- aluminium oxide (Al2O3), film with its surfaces parallel to the (0001) planes, about 9 Å thick, with In for the outermost Al: DFT-HSE06 calculated VBM–CBM gap 3.45 eV